Computed values

At the PBEsol level, orthorhombic SrCd2GeSi (Fmm2) shows a density of states within about 0.4 eV of the Fermi level of 0.354 states/eV per atom and a highest zone-centre vibration of the computed cell of 321.6 cm⁻¹.
At the LDA level, hexagonal Co3Ir (P-6m2) shows a density of states within about 0.4 eV of the Fermi level of 1.310 states/eV per atom, a spin polarisation near the Fermi level of -9.72 % and a largest spin moment on one atom of 1.607 μB.
At the TPSS level, theta-TaN (P-6m2) shows a density of states within about 0.4 eV of the Fermi level of 0.051 states/eV per atom.
According to LDA, rhombohedral cobalt aluminide (R-3m) has a density of states within about 0.4 eV of the Fermi level of 0.510 states/eV per atom.
At the PBEsol level, rhombohedral CaNi4O8 (R-3m) ((0001) in-plane biaxial strain of +1%) shows a density of states within about 0.4 eV of the Fermi level of 0.593 states/eV per atom, a spin polarisation near the Fermi level of 29.90 %, a largest spin moment on one atom of 1.289 μB, an energy relative to the unstrained cell of 1.978 meV/atom and a mean in-plane stress, positive in tension of 2.872 GPa.
According to PBEsol, orthorhombic Ru2PdAl2 (Fmm2) has a density of states within about 0.4 eV of the Fermi level of 0.956 states/eV per atom and a highest zone-centre vibration of the computed cell of 370.3 cm⁻¹.
At the WC level, NbAu4 (I4/m) shows a density of states within about 0.4 eV of the Fermi level of 0.768 states/eV per atom.
According to HSE06, cubic Pt6MgAl (Fm-3m) has a density of states within about 0.4 eV of the Fermi level of 0.527 states/eV per atom, a shear modulus (Hill average) of 94.76 GPa, a Young's modulus (Hill average) of 249.8 GPa, a highest zone-centre vibration of the computed cell of 287.0 cm⁻¹, an energy of mixing from Pt3Al and Pt3Mg in the I4/mcm structure of -6.464 meV/atom and a Poisson's ratio (Hill average) of 0.318.